Task: estimate the r2SCAN result for a neutral V_Sb center (4-fold site) in trigonal Ca3Ni2Zn2Sb4 (space group #164) (supercell of 33 atoms).
Answer: mean outward shift of the defect site's first shell of neighbours -0.273 Å and largest shift of a host atom 0.732 Å

Q: What does HSE06 give for hexagonal Co12NiPd3 (space group #187)?
A: The calculated band gap is 0.00 eV.

Task: estimate the vdW-DF2 result for the monoclinic FePt(100) surface (space group #12) (13.0 Å thick film).
Answer: magnetic moment 1.64 μB/atom

Task: estimate the HSE06 result for tetragonal Hf3Sc3Ru4Ga2 (space group #139).
Answer: density of states within about 0.4 eV of the Fermi level 0.197 states/eV per atom, shear modulus (Hill average) 91.35 GPa, Young's modulus (Hill average) 227.7 GPa, highest zone-centre vibration of the computed cell 301.3 cm⁻¹, Poisson's ratio (Hill average) 0.246 and longitudinal speed of sound in a polycrystal 5.272 km/s

Q: What does optB88-vdW give for monoclinic Hf3Zr2SSe9 (space group #8) (remark: doubtful: it includes the strain energy of another functional's geometry)?
A: The formation energy is -1.47 eV/atom.

Task: estimate the HSE06 result for the hexagonal MnCo3(11-20) surface (space group #187) (6.1 Å thick film) (remark: doubtful: the cells may differ in a second way, such as a distortion that only some of them made, so their differences needn't come from the stated change).
Answer: work function 3.98 eV

Task: estimate the PET-OMat-S (machine-learned potential) result for a neutral Nb_Ru center (next to 1 Nb, 3 Ta and 4 Ti) in trigonal Ti3Ta2NbRu6 (space group #164) (36 atoms per supercell, pure elements as reference).
Answer: formation energy 0.02 eV

Q: What does LDA give for orthorhombic AuAg5In2 (space group #55)?
A: The density of states within about 0.4 eV of the Fermi level is 0.290 states/eV per atom.

Task: estimate the HSE06 result for the orthorhombic In3AsSSe2(100) surface (space group #31) (10.3 Å thick film).
Answer: calculated smallest direct gap 1.833 eV

Q: What does r2SCAN give for triclinic In3AlSb4 (space group #2)?
A: The density of states within about 0.4 eV of the Fermi level is 0.535 states/eV per atom.

Task: estimate the PET-MAD-S 1.6 (machine-learned potential) result for the orthorhombic In5PAs4(100) surface (space group #44) (8.5 Å thick film).
Answer: surface energy 0.59 J/m2

Q: What does SevenNet-l3i5 (machine-learned potential) give for a neutral Se_Mg center in monoclinic MgCdZnSe3 (space group #8) (36 atoms per supercell, pure elements as reference)?
A: The formation energy is 3.58 eV.